First-principles data

We ran r²SCAN on G-phase Hf₆Co₁₆Ge₇ and found that its ρ_calc is 11.02 g cm⁻³, its ΔE vs. competing phases is 23 meV/atom, its atomization energy per atom is 5.25 eV atom⁻¹ and its DOS at the Fermi level is 0.38 per eV per atom.

When PbBi2Se4 (space group R-3m) is calculated with r²SCAN+rVV10, the ρ_calc is 7.70 g cm⁻³, the ΔE vs. competing phases is 1 meV/atom and the atomization energy per atom is 3.22 eV atom⁻¹.

When Sc₃Sb₂Se (space group P3̄m1, No. 164) is calculated with r²SCAN+rVV10, the ρ_calc is 5.40 g cm⁻³, the ΔE vs. competing phases is 22 meV/atom, the atomization energy per atom is 4.85 eV atom⁻¹ and the DOS at the Fermi level is 0.32 per eV per atom.

We ran r²SCAN on Ag₂MgSiTe₄ (space group I4̄2m, No. 121) and found that its ρ_calc is 5.16 g cm⁻³, its ΔE vs. competing phases is 18 meV/atom and its atomization energy per atom is 2.98 eV atom⁻¹.

When Hg₈Pb₃ (space group P1̄, No. 2) is calculated with r²SCAN, the ρ_calc is 12.15 g cm⁻³, the atomization energy per atom is 1.09 eV atom⁻¹ and the DOS at the Fermi level is 0.33 per eV per atom.

When Sc₂SnSb (space group Cmcm, No. 63) is calculated with r²SCAN, the ρ_calc is 5.55 g cm⁻³, the ΔE vs. competing phases is 24 meV/atom and the DOS at the Fermi level is 0.37 per eV per atom.

We ran HSE06 on TmAgTe₂ (space group P3̄m1, No. 164) and found that its ρ_calc is 7.81 g cm⁻³ and its ΔE vs. competing phases is 14 meV/atom. When TmAgTe2 (trigonal, CuScS2 type, P3m1) is measured, the density is 7.93 g/cm³ (X-ray).

We ran r²SCAN on Y₂O₂(O₂) (space group C2/m, No. 12) and found that its ρ_calc is 5.21 g cm⁻³ and its ΔE vs. competing phases is -2 meV/atom.

We ran r²SCAN on CsNdZnTe₃ (space group Cmcm, No. 63) and found that its ρ_calc is 5.20 g cm⁻³. Measurements on it find a density of 5.45 g/cm³ (orthorhombic, 153 K, calculated from X-ray cell).

We ran r²SCAN on Zr₅CdPb₃ (space group P6₃/mcm, No. 193) and found that its ρ_calc is 9.66 g cm⁻³, its ΔE vs. competing phases is -10 meV/atom, its atomization energy per atom is 4.57 eV atom⁻¹ and its DOS at the Fermi level is 0.67 per eV per atom.

We ran r²SCAN+rVV10 on TlSb₃S₅ (space group P2₁/c, No. 14) and found that its ρ_calc is 5.22 g cm⁻³, its ΔE vs. competing phases is -2 meV/atom and its atomization energy per atom is 3.27 eV atom⁻¹.

When BiMgF6 (space group R-3) is calculated with r²SCAN, the ρ_calc is 5.06 g cm⁻³, the ΔE vs. competing phases is 69 meV/atom and the atomization energy per atom is 3.92 eV atom⁻¹.

When Ag₂HgSiTeS₃ (space group Cm, No. 8) is calculated with r²SCAN+rVV10, the ρ_calc is 5.84 g cm⁻³ and the atomization energy per atom is 3.27 eV atom⁻¹.

We ran r²SCAN on ZrNb₅C₄ (space group C2/m, No. 12) and found that its ρ_calc is 7.43 g cm⁻³, its ΔE vs. competing phases is 86 meV/atom, its atomization energy per atom is 7.46 eV atom⁻¹ and its DOS at the Fermi level is 0.40 per eV per atom.

When Zr₃MoRuGa (space group P3m1, No. 156) is calculated with r²SCAN, the ρ_calc is 8.21 g cm⁻³, the ΔE vs. competing phases is 92 meV/atom and the DOS at the Fermi level is 0.45 per eV per atom.

We ran r²SCAN on LaCu₃ (space group Pnma, No. 62) and found that its ρ_calc is 7.80 g cm⁻³, its ΔE vs. competing phases is 23 meV/atom, its atomization energy per atom is 4.05 eV atom⁻¹ and its DOS at the Fermi level is 0.45 per eV per atom.

When CaCd3Se4 (space group P-43m) is calculated with r²SCAN+rVV10, the ρ_calc is 4.81 g cm⁻³, the ΔE vs. competing phases is 111 meV/atom and the atomization energy per atom is 3.14 eV atom⁻¹.

When Cs₂BeO₂ (space group P2₁/c, No. 14) is calculated with r²SCAN, the ρ_calc is 4.58 g cm⁻³, the ΔE vs. competing phases is -24 meV/atom and the atomization energy per atom is 4.12 eV atom⁻¹.

We ran r²SCAN on Ca2Ir3O8 (space group R-3m) and found that its ρ_calc is 7.69 g cm⁻³, its ΔE vs. competing phases is 56 meV/atom, its atomization energy per atom is 5.34 eV atom⁻¹ and its DOS at the Fermi level is 0.23 per eV per atom.

We ran r²SCAN on potassium tetraperoxotantalate (space group I4̄2m, No. 121) and found that its ρ_calc is 3.93 g cm⁻³, its ΔE vs. competing phases is 123 meV/atom and its atomization energy per atom is 4.34 eV atom⁻¹.

When Pr₃Pd₂PtAl₃ (space group P6̄2m, No. 189) is calculated with r²SCAN, the ρ_calc is 7.83 g cm⁻³, the ΔE vs. competing phases is 8 meV/atom and the DOS at the Fermi level is 0.64 per eV per atom.

We ran r²SCAN on germanium nitride (space group P31c, No. 159) and found that its ρ_calc is 5.24 g cm⁻³, its ΔE vs. competing phases is -155 meV/atom and its atomization energy per atom is 4.56 eV atom⁻¹. When it is measured, the density is 5.25 g/cm³ (α).

When Zn2InPN4 (space group I-4) is calculated with r²SCAN+rVV10, the ρ_calc is 6.03 g cm⁻³, the ΔE vs. competing phases is 40 meV/atom and the atomization energy per atom is 4.07 eV atom⁻¹.

When In₃Se (space group R3̄m, No. 166) is calculated with r²SCAN+rVV10, the ρ_calc is 6.73 g cm⁻³, the ΔE vs. competing phases is 50 meV/atom, the atomization energy per atom is 2.94 eV atom⁻¹ and the DOS at the Fermi level is 0.35 per eV per atom.